Al3Sc (Pm-3m), Li at the Sc position, chemical-potential range limited by precipitation of the pure elements or by vacancies forming spontaneously, without other compounds as competing phases
functional: optB86b-vdW on r2SCAN geometries
remark: not checked against measurements
heat of solution of bulk lithium at the Al-rich limit: -0.32 eV
heat of solution of bulk lithium at the Sc-rich limit: 1.59 eV

an extra Li atom in hydrogenated amorphous carbon (a-C:H) with 36% H, charge 0, mean over cells' lowest sites
functional: HSE06 on r2SCAN geometries
remark: not checked against measurements; the glass is a bond-switching model; charge or spin leaves the guest in some cells
solution energy relative to a free Li atom: -1.46 eV

interstitial In in amorphous BN with sp²-hybridized bonding, +2 charge state, Fermi level at the middle of the gap, averaged over supercells using the most stable site in each
functional: PBEsol on r2SCAN geometries
remark: not checked against measurements; the glass is a bond-switching model; the glass settled further in some cells; charge or spin leaves the guest in some cells
E_sol (ref. bulk In): 2.00 eV
solution energy relative to a free In atom: -0.72 eV

organosilicate glass (SiCOH) with 25% of the bridging O atoms replaced by CH2 (Si32C16O48H32 supercell), one H2O molecule, min.-energy site, 1 cell, d(center–nearest atom) = 2.22 Å in pristine glass, min. contact d(H···O) = 1.92 Å
functional: PBE0-D3(BJ) on r2SCAN+rVV10 geometries
remark: not checked against measurements; the glass is a bond-switching model
solution energy (relative to the free gas, negative if bound): -0.53 eV

TaN (P-6m2), Ag on N's site
functional: r²SCAN
remark: not checked against measurements; may not be converged with the cell's size
dissolution energy of Ag with bulk Ag and N2 as reference states: 12.88 eV

Ti2N (P4_2/mnm), Ag at the N position
functional: PBEsol on r2SCAN geometries
remark: not checked against measurements
dissolution energy of Ag with bulk Ag and N2 as reference states: 9.21 eV

hydrogenated amorphous silicon (a-Si:H) containing 10% hydrogen (H12Si108 supercell), one triplet O2 molecule, min.-energy site, 1 cell, d(center–nearest atom) = 2.39 Å in pristine glass, min. contact d(O···H) = 2.43 Å
functional: rev-vdW-DF2 on r2SCAN+rVV10 geometries
remark: not checked against measurements; a learned potential made the glass; the search can miss sites where the gas takes an electron or reacts; for the intact gas, which may also react with the glass
solution energy (relative to the free gas, negative if bound): -0.18 eV

NiAl (Pm-3m), Rh on Ni's site
functional: r²SCAN
remark: not checked against measurements
defect formation energy of dissolved Rh, chemical potentials fixed by bulk Rh and bulk Ni: -0.71 eV

Zn atom inserted into amorphous InGaZnO4, +2 charge state, Fermi level at the middle of the gap, averaged over supercells using the most stable site in each
functional: DD-PBE0 on r2SCAN geometries
remark: not checked against measurements; a learned potential made the glass
solution energy relative to a free Zn atom: -4.30 eV

interstitial Ga in a-SiN:H with 20 at.% H, +1 charge state, Fermi level at the middle of the gap, averaged over supercells using the most stable site in each
functional: PBEsol on r2SCAN geometries
remark: not checked against measurements; the glass is a bond-switching model; the guest binds to a flaw of the glass in some cells
E_sol (ref. bulk Ga): 1.11 eV
solution energy relative to a free Ga atom: -1.95 eV

TiSi2 (Fddd), V_Si–F complex, F neighbouring 2 Ti and 1 Si, vacancy creation included, F from HF precursor giving off H2, Si removed to its elemental phase
functional: r²SCAN
remark: not checked against measurements
solution energy E_sol excluding zero-point energy: 2.09 eV
heat of solution with zero-point correction: 2.02 eV

Cu atom inserted into amorphous HfAl2O5, +2 charge state, Fermi level at the middle of the gap, averaged over supercells using the most stable site in each
functional: HSE06 on r2SCAN geometries
remark: not checked against measurements; a learned potential made the glass; the glass settled further in some cells
solution energy relative to a free Cu atom: -1.84 eV